DFT results

[r²SCAN+rVV10] orthorhombic ZrMoSi4C6 (Pmm2, no. 25), Sc incorporated on the Zr sublattice, on 1 of 4 sublattice sites: substitution energy = -0.18 eV
[PBEsol] trigonal SrYPt2P2 (P-3m1, no. 164), (11-20) face, 4.1 Å thick film: density of states within about 0.2 eV of the Fermi level = 0.412 states/eV per atom
[optB86b-vdW] hexagonal MoGe2 (P6_222, no. 180): reflectance at 589 nm = 58.80 %, extinction coefficient at 589 nm = 3.564, refractive index at 193 nm = 1.523, extinction coefficient at 193 nm = 3.514
[HSE03] V4W5 (C2/m), (010) surface, 4.3 Å film: calculated band gap = 0.00 eV
[WC] rhombohedral CrGaB2O6 (R-3, no. 148), Zn incorporated on the B sublattice, on 1 of 8 sublattice sites: net spin moment of the cell = 11 μB, largest spin moment on one atom = 2.629 μB
[r2SCAN] TaNbC2 (P4/nmm), (100) surface, 6.3 Å film: density of states within about 0.2 eV of the Fermi level = 0.412 states/eV per atom
[GW (G0W0@r²SCAN)] orthorhombic SnS (P2_12_12_1, no. 19), (010) face, 8.9 Å thick film: calculated smallest direct gap = 2.114 eV; vs experiment: bulk SnS (orthorhombic, Pnma): smallest direct gap 1.3 eV (bulk)
[HISS+SOC] orthorhombic BaCaHgBi2 (Cmc2_1, no. 36), (010) face, 9.3 Å thick film (remark: doubtful: it includes the strain energy of another functional's geometry): surface energy = 0.45 J/m²
[HSE06] Ti3GaN2 (P63/mmc), neutral Ga vacancy, 48-atom cell: density of states within about 0.4 eV of the Fermi level = 0.414 states/eV per atom
[SevenNet-l3i5+D3(BJ) (machine-learned potential)] orthorhombic ZnGeN2, (010) face, 9.6 Å thick film: surface energy = 2.11 J/m²
[optB88-vdW] YRuGa5 (P4/mmm), Ag substituting for Ru, 1 in 4 (remark: doubtful: it includes the strain energy of another functional's geometry): substitution energy = 1.39 eV
[vdW-DF3-opt1] monoclinic ZnCdSb2Te4Cl2 (C2/m, no. 12) (remark: doubtful: it includes the strain energy of another functional's geometry): energy of mixing from CdSbTe2Cl and ZnSbTe2Cl in the C2/m structure = 14.07 meV/atom